[PBE0-D3(BJ)//ωB97X-D3(BJ)] Si⁺ + SiCl₃ + 2e⁻ product channel in the electron ionization of gas-phase Si(SiCl₃) (remark: not checked against measurements): thermodynamic threshold (T = 0 K) = 10.99 eV
[CCSD(T)//ωB97X-D3(BJ)] gas-phase dissociative electron attachment e⁻ + SiEtF2 → SiEtF + F⁻ (remark: not checked against measurements): thermodynamic threshold (T = 0 K) = 1.85 eV